Calculated properties

compound, symmetry, system, method, remark, result
Ir3RuO8, R-3, -, AM05, doubtful, DOS within ~0.4 eV of E_F 0.581 states/eV per atom
MoW2O9, P-3m1, -, PET-OMAD-S (machine-learned potential), -, V/N 14 Å3/atom
AgLi2F3, P-3m1, -, HSE06@PBE, -, theoretical band gap 3.7 eV
ordered AlP0.4As0.6, I-4m2, -, PBEsol, without LO-TO splitting, highest phonon wavenumber at q = 0 (without LO–TO splitting) 444 cm-1
gallium antimonide, I-4m2, uniaxial [110] strain of -2.25%, LDA, doubtful, E_strain 4.772 meV/atom
ordered Mo0.25W0.75, Fm-3m, -, PBE, -, mass density 16.73 g cm⁻³; nearest-neighbor distance averaged over all atoms 2.753 Å; a 6.358 Å; mean bond length between the W site and its 8 nearest neighbours 2.753 Å
VZrN2, P4/mmm, uniaxial [110] strain of +2.25%, PBE, -, net spin moment 0.3 μ_B/atom
PdFe3, R-3m, lattice fixed to that of Fe3Co, WC, -, theoretical band gap 0.0 eV